Calculated properties

At the HSE06-D3(BJ)//r2SCAN+rVV10 level, HfCl4 adsorbed on a full inhibitor layer of (dimethylamino)trimethylsilane (bound by SiMe3(NMe2) + H* → SiC3H9* + C2H7N; 2.5 per nm²) on α-cristobalite SiO$_2$(101) with 4.9 Q³ silanols per nm² (1.63 nm² supercell) (remark: not checked against measurements) shows a ΔE$_{ads}$ for the molecularly adsorbed state (negative = stable) of -0.50 eV. According to optB88-vdW//r2SCAN+rVV10, the reaction [C4H9S]* + Hf(MeCp)2Me2 → Me* + [C4H9S]Hf(MeCp)2Me (Hf(MeCp)2Me2 = dimethylbis(methylcyclopentadienyl)hafnium) at a full inhibitor layer of butanethiol (bound by BuSH → C4H9S* + ½ H2; 5.7 per nm²) on Ru(0001) (clean surface) (1.57 nm² supercell) (remark: not checked against measurements; a structure isn't fully relaxed; an inhibitor lifts off the surface, over an unknown barrier; from a constrained structure, not a true saddle) has an energy of the transition state with respect to the separated reactants of 3.01 eV and an E$_{TS}$ − E$_{IS}$, with the adsorbed state as initial state (IS) of 3.81 eV. At the HSE06-D3(BJ)//r2SCAN+rVV10 level, MoOCl4 adsorbed on amorphous HfO$_2$ with a surface F density of 6.7 nm⁻² (1.19 nm² supercell) (remark: not checked against measurements; one patch of a glass that a learned potential made; the slab has a lower form) shows a ΔE$_{ads}$ for the molecularly adsorbed state (negative = stable) of -1.79 eV. At the rev-vdW-DF2//r2SCAN+rVV10 level, the reaction [C4H9S]* + WOCl4 → Cl* + [C4H9S]WOCl3 at a full inhibitor layer of butanethiol (bound by BuSH → C4H9S* + ½ H2; 5.6 per nm²) on bare TiN(100) surface (1.78 nm² supercell) (remark: not checked against measurements; from a constrained structure, not a true saddle; the reference layer relaxed to a lower form; the top may be a constrained point on the way into the layer) shows an energy of the transition state with respect to the separated reactants of 1.43 eV. At the transition-state theory on r2SCAN+rVV10 level, HfCl4 adsorbed on a full inhibitor layer of pinacolborane (bound by HBpin → BC6H12O2* + ½ H2; 2.7 per nm²) on bare Cu(111) (1.48 nm² cell, gas at 10 Pa) (remark: not checked against measurements; with estimated vibrations) shows a log₁₀ of the equilibrium fractional surface coverage of the undissociated molecule at 250 °C, reactions excluded of -10.1. According to optB88-vdW//r2SCAN+rVV10, the reaction AlEt3 → C6H14Al* + H* (by C-H scission; AlEt3 = triethylaluminium) at a full inhibitor layer of butanethiol (bound by BuSH → C4H9S* + ½ H2; 6.1 per nm²) on W(110) (clean surface) (1.48 nm² supercell) (remark: not checked against measurements; from a constrained structure, not a true saddle) has an energy of the transition state with respect to the separated reactants of 3.33 eV, an E$_{TS}$ − E$_{IS}$, with the adsorbed state as initial state (IS) of 4.01 eV and a change in transition-state energy due to the inhibitor (inhibited − uninhibited, most favorable site on each) of 5.07 eV. At the transition-state theory on optB88-vdW//r2SCAN+rVV10 level, the reaction NH2* + ethanedithiol → C2H5S2* + NH3 (ethanedithiol = 1,2-ethanedithiol) on a-Si$_3$N$_4$ with an areal density of 4.3 per nm² for NH$_2$ and 4.3 per nm² for NH (1.16 nm² surface unit cell, gas-phase pressure of 10 Pa) (remark: r2SCAN+rVV10 missed its lab check on sticking probabilities; its edge-sharing tetrahedra may be unusually reactive; one patch of a glass that a learned potential made; the saddle covers only part of the step; the slab has a lower form) shows a log k$_b$ (base 10, backward reaction, s⁻¹) at 250 °C of 2.4. At the r2SCAN+rVV10 level, the reaction [C5H4N]H* + Hf(NMe2)4 → [C5H4N]Hf(NMe2)3* + HNMe2 (Hf(NMe2)4 = tetrakis(dimethylamido)hafnium) at a full inhibitor layer of pyridine (bound by pyridine → C5H4N* + H*; 2.0 per nm²) on amorphous MoO3 with 4.1 OH per nm² (a model of molybdenum's native oxide) (1.46 nm² cell) (remark: not checked against measurements; from a constrained structure, not a true saddle; its electronic state is in doubt; one patch of a glass that a learned potential made) shows an energy of the transition state with respect to the separated reactants of -0.94 eV and an E$_{TS}$ − E$_{IS}$, with the adsorbed state as initial state (IS) of 0.10 eV.